First-principles data

formula & space group & system & method & low-frequency dielectric constant used as input to AMSET & effective polar-optical-phonon (POP) energy [meV] \\
\hline
Ag2CdS3SiTe & Cm & - & phonons at Γ and the response to a field (r2SCAN) & 9.9 & 26 \\
NaInCl3 (sodium indium chloride) & P21 & temperature: 900, bands: hse06, carriers: electrons, doping: 19 & phonons at Γ and the response to a field (r2SCAN) & 16.5 & 20 \\
Mg2ZnO3 (magnesium zinc oxide) & Immm & temperature: 300, bands: hse06, carriers: electrons, doping: 19 & phonons at Γ and the response to a field (r2SCAN) & 13.2 & 75 \\
AsP3Si2Zn2 & C2 & - & phonons at Γ and the response to a field (r2SCAN) & 11.6 & 46 \\
BaZn(CO3)F2 & P63/m & - & phonons at Γ and the response to a field (r2SCAN) & 10.4 & 39 \\
chalcopyrite As2MgSn & I-42d & - & phonons at Γ and the response to a field (r2SCAN) & 12.1 & 31 \\
Cu2CdCl4 (copper cadmium chloride) & P-42m & - & phonons at Γ and the response to a field (r2SCAN) & 7.5 & 15 \\
La2PdSe3 (lanthanum palladium selenide) & Pnma & - & phonons at Γ and the response to a field (r2SCAN+rVV10) & 27.3 & 18 \\
Au4O4Si & P42/n & - & phonons at Γ and the response to a field (r2SCAN) & 8.4 & 55 \\
Ag2CdSiSe4 & I-42m & - & phonons at Γ and the response to a field (r2SCAN) & 10.3 & 21 \\
Bi3Mo2AsO12 & P1 & - & phonons at Γ and the response to a field (r2SCAN) & 26.1 & 44 \\
ternary skutterudite Ge3Rh2Se3 & - & - & phonons at Γ and the response to a field (r2SCAN) & 22.0 & 26 \\
ZnBeSe2 (zinc beryllium selenide) & I-42d & - & phonons at Γ and the response to a field (r2SCAN+rVV10) & 8.5 & 39 \\
MgZnO2 (magnesium zinc oxide) & Pna21 & temperature: 900, bands: hse06, carriers: electrons, doping: 19 & phonons at Γ and the response to a field (r2SCAN) & 7.0 & 76 \\
BCu2GaSe4 & I-4 & - & phonons at Γ and the response to a field (r2SCAN) & 10.9 & 31 \\
γ-Ca2O4Si & Pnma & - & phonons at Γ and the response to a field (r2SCAN) & 7.6 & 64 \\
tetragonal chalcocite (Cu2S) & - & temperature: 900, bands: hse06, carriers: electrons, doping: 19 & phonons at Γ and the response to a field (r2SCAN) & 14.3 & 26 \\
α-Al2O3 & R-3c & - & phonons at Γ and the response to a field (r2SCAN) & 9.9 & 106 \\
Al2Cu2Se3Te & C2 & - & phonons at Γ and the response to a field (r2SCAN) & 9.3 & 39 \\
Mg3CdTe4 & P-4m2 & temperature: 600, bands: hse06, carriers: electrons, doping: 19 & phonons at Γ and the response to a field (r2SCAN+rVV10) & 7.9 & 29 \\
gahnite (Al2O4Zn) & - & - & phonons at Γ and the response to a field (r2SCAN) & 8.6 & 92 \\
CuGaO3SSr2 & P4/nmm & - & phonons at Γ and the response to a field (r2SCAN+rVV10) & 14.4 & 48 \\
Y2O2(O2) & C2/m & - & phonons at Γ and the response to a field (r2SCAN) & 11.6 & 66 \\
MgHgTe2 (magnesium mercury telluride) & R3m & - & phonons at Γ and the response to a field (r2SCAN+rVV10) & 13.3 & 15 \\